HSE06 hybrid DFT run on Er3 Ga1 O1 [Pm-3m] finished: calculated electronic band gap = 0.0 eV
GGA-PBEsol run on V4AlS8 [F-43m], O substituting for S (3-fold site), 12.5% O finished: density of states N(E) averaged over approximately E_F ± 0.4 eV = 0.537 states/eV per atom, spin polarization near the Fermi level = 10.26 %, net spin magnetic moment per cell = 0.976 μ_B, maximum local spin moment = 0.270 μ_B
r2SCAN meta-GGA run on NaP2SbS6 [P21], As substituting for P (site 1 of 2), 1 in 8 finished: substitution energy E_sub = 1.0 eV
GGA-PBEsol run on Al2 As1 P1, slab model of the (110) surface, about 8 Å thick finished: ionisation energy = 5.6 eV